DFT results

r²SCAN run on triclinic Bi3PdGe6O18 in P1 (remark: the magnetic order is undecided) finished: total magnetic moment per atom = 0.04 Bohr magnetons per atom
r2SCANh run on Zn16Ta7SbN24 in Pm finished: total magnetic moment per atom = 0.00 Bohr magnetons per atom
HSE06 run on rhombohedral LaGdO2 in R-3m (remark: the magnetic order is undecided) finished: total magnetic moment per atom = 0.00 Bohr magnetons per atom
r²SCAN run on monoclinic Ba6RhAu3 in P21/c finished: total magnetic moment per atom = 0.00 Bohr magnetons per atom